First-principles data

## ZrLi2TeO6 in R3
G0W0 with the Bethe-Salpeter equation (from r2SCAN) results
lowest zero-momentum exciton energy E_X (G0W0/BSE): 5.15 eV
calculated exciton binding energy E_b accounted for in the optical band gap: 0.92 eV

## Rh5Mg3B2 in P4/mbm, (110)-oriented surface
r²SCAN results
specific surface energy: 1.73 J m-2